| Compound | Space group | Case | Method | Remark | ¹³C Fermi contact term a [MHz] | ¹³C anisotropic hyperfine parameter b (A∥ = a + 2b) [MHz] | Local spin population from Voronoi analysis [electrons] |
|---|---|---|---|---|---|---|---|
| 4H-SiC | - | O_C-V_Si associate, 4H polytype, charge +1, spin 3/2, on the hexagonal site of C and the quasi-cubic site of Si, about Cs symmetry, nucleus: C with 4 Si at 1.86 to 1.95 Å, 3.12 Å from the atom with the most spin | PBEsol on HSE06 geometries | a state with opposed spins is lower; not HSE06's ground state | 11.3 | -1.05 | 0.059 |
| C | Fd-3m | N on C's site next to a vacancy of C, charge -1, spin 1, about C3v symmetry, nucleus: C with 4 C at 1.49 to 1.55 Å, 1.49 Å from the atom with the most spin, mean of 3 alike | PBEsol on HSE06 geometries | - | -7.55 | 0.69 | 0.000 |